Calculations on a neutral missing Al atom (v(Al)) in InAlS3 (P63/mmc) (30-atom cell, from the pure elements) with PET-OMat-S (machine-learned potential) yield a formation enthalpy of 4.6 eV.

Calculations on a neutral H interstitial in W3MoS4Te4 (Pm) (24-atom cell, from the pure elements) with DFT-LDA (remark: doubtful: it includes the strain energy of another functional's geometry) yield a formation enthalpy of 0.5 eV.

With r2SCAN meta-GGA, we obtain for a neutral Al vacancy in YAl2 (Fd-3m) (48-atom cell, Y-rich) a formation enthalpy of 1.4 eV.

With GGA-PBEsol, we obtain for a neutral As vacancy (next to 3 Al and 1 Ga) in CuPt-ordered GaAlAs2 (R3m) (64-atom cell, from the pure elements) (remark: doubtful: it includes the strain energy of another functional's geometry) a formation enthalpy of 3.8 eV.

Calculations on a neutral Al antisite on the Y site (Al(Y)) (site 2 of 2) in YSc2AlN4 (P2) (32-atom cell, from the pure elements) with GGA-PBEsol (remark: doubtful: it includes the strain energy of another functional's geometry) yield a formation enthalpy of 2.0 eV.

With SevenNet-0 (machine-learned potential), we obtain for a neutral missing Zn atom (v(Zn)) (next to 3 S and 1 Se) in Zn2SSe (R3m) (28-atom cell, from the pure elements) a formation enthalpy of 2.6 eV.

With GGA-PBEsol, we obtain for the neutral Sb self-interstitial (Sb(i)) in NiSbSe4 (P2/m) (24-atom cell, from the pure elements) a formation enthalpy of 1.1 eV.

Calculations on a neutral Al antisite on the Mg site (Al(Mg)) (next to 4 Al, 2 In and 6 Mg) in Mg2AlIn (P2/m) (32-atom cell, from the pure elements) with DFT-LDA (remark: doubtful: it includes the strain energy of another functional's geometry) yield a formation enthalpy of 0.3 eV.

Calculations on a neutral Ga antisite on the As site (Ga(As)) (next to 4 In) in In2GaAsSb2 (Pm) (24-atom cell, from the pure elements) with GGA-PBEsol (remark: doubtful: it includes the strain energy of another functional's geometry) yield a formation enthalpy of 1.4 eV.

With PET-OMat-S (machine-learned potential), we obtain for a neutral Ga-on-In antisite in In2GaP3 (I-4m2) (under -1% of biaxial strain in the (001) plane (on the ordered crystal's own axes), 30-atom cell, from the pure elements) a formation enthalpy of -0.4 eV.

With SevenNet-0 (machine-learned potential), we obtain for a neutral missing Si atom (v(Si)) (site 3 of 7) in SnSi7 (P3m1) (32-atom cell, Si-rich) a formation enthalpy of 2.4 eV.

With GGA-PBEsol, we obtain for a neutral Mo antisite on the Zr site (Mo(Zr)) (site 2 of 3) in Zr3WMo2N6 (P1) (36-atom cell, from the pure elements) a formation enthalpy of 2.1 eV.

With optB88-vdW, we obtain for the neutral As self-interstitial (As(i)) in In3As2Sb (I-4m2) (30-atom cell, from the pure elements) (remark: doubtful: it includes the strain energy of another functional's geometry) a formation enthalpy of 2.8 eV.

Calculations on a neutral C interstitial (C(i)) in IrPtSi2 (P21/m) (32-atom cell, from the pure elements) with GGA-PBE yield a formation enthalpy of 3.6 eV.

Calculations on a neutral H interstitial (H(i)) in Ga2O3 (P-1) (30-atom cell, Ga-rich) with PET-OMat-S (machine-learned potential) yield a formation enthalpy of 0.7 eV.

With PBE+D3(BJ), we obtain for a neutral Ga antisite on the In site (Ga(In)) (site 1 of 2) in In2GaAlN4 (I-4) (32-atom cell, from the pure elements) (remark: doubtful: it includes the strain energy of another functional's geometry) a formation enthalpy of -0.9 eV.

Calculations on a neutral Cu interstitial (Cu(i)) in GaBP2 (R3m) (under +1.6% of biaxial strain in the (0001) plane ({111} on the underlying cubic axes), 28-atom cell, from the pure elements) with MACE-MPA-0 (machine-learned potential) yield a formation enthalpy of 0.9 eV.

With GGA-PBEsol, we obtain for a neutral Mo vacancy in WMoN2 (P63/mmc) (32-atom cell, from the pure elements) a formation enthalpy of -0.2 eV.

Calculations on a neutral missing Sn atom (v(Sn)) (site 3 of 3) in Sn3SiGe4 (Cm) (32-atom cell, from the pure elements) with WC (remark: doubtful: it includes the strain energy of another functional's geometry) yield a formation enthalpy of 1.4 eV.

Calculations on the neutral N self-interstitial (N(i)) in β-Ge3N4 (28-atom cell, N-rich) with PET-OMat-S (machine-learned potential) yield a formation enthalpy of 4.3 eV.

With MACE-MPA-0 (machine-learned potential), we obtain for a neutral missing Ge atom (v(Ge)) in GeSiO4 (Cmmm) (24-atom cell, from the pure elements) a formation enthalpy of 10.1 eV.

Calculations on the neutral Hg self-interstitial (Hg(i)) in CdHg3Zn2Te6 (P1) (24-atom cell, from the pure elements) with GGA-PBEsol yield a formation enthalpy of 0.9 eV.

Calculations on a neutral Te antisite on the In site (Te(In)) (6-fold site) in In3Te4 (Fd-3m) (28-atom cell, In-rich) with r2SCAN+D3(BJ)-ATM (remark: doubtful: it includes the strain energy of another functional's geometry) yield a formation enthalpy of 2.7 eV.

Calculations on the neutral Na self-interstitial (Na(i)) in NaAlSi (Cmme) (under -1% of biaxial strain in the (110) plane, 24-atom cell, from the pure elements) with revTPSS (remark: doubtful: it includes the strain energy of another functional's geometry) yield a formation enthalpy of 1.1 eV.